Computed values

| formula | space group | functional | remark | C11 [GPa] | C12 [GPa] | C13 [GPa] | C33 [GPa] | C44 [GPa] |
|---|---|---|---|---|---|---|---|---|
| Zr2SnHfO8 | I-42m | PBE | doubtful: the cell is unstable against strain in DFT | 398.7 | 129.0 | 78.60 | 259.6 | 21.86 |
| ReBeN2 | P63/mmc | MACE-MPA-0 (machine-learned potential) | - | -445.0 | 1296 | 197.7 | 524.8 | 19.60 |